DFT results

With DFT (r2SCAN), we obtain for HfReSn2S8 (C2/m) an energy of formation of -0.74 eV per atom.